Computed values

Task: estimate the hybrid DFT (HSE06) result for the Zr_Cr defect (12-fold site) in Cr23C6 (Fm-3m) (1 out of 23).
Answer: substitutional energy -0.5 eV

Q: What does hybrid DFT (HSE06) give for Sb substituting for Ge (site 2 of 7) in Y4Ge7 (P21) (1 in 28) (remark: doubtful: the cells may differ in a second way, such as a distortion that only some of them made, so their differences needn't come from the stated change)?
A: The substitutional energy is 0.2 eV.